Computed values

Task: estimate the LDA result for Zr3Ir2Cu (P4/mmm) (constrained to the Zr3Co2Cu lattice).
Answer: average DOS within approximately ±0.2 eV of the Fermi level 0.730 states/eV per atom

Task: estimate the LDA result for MnNiSi (P63/mmc) (at 1.5 GPa).
Answer: theoretical band gap E_g 0.0 eV